Calculated properties

Q: What does RPBE give for Co diffusion in the Ir bulk (remark: the same calculation in r2SCAN missed its lab check)?
A: The excess energy of Co on a substitutional site over the most favorable Co configuration there is 0.00 eV and the energy of the Co_Ir–V_Ir pair relative to the most stable Co state there is 1.58 eV.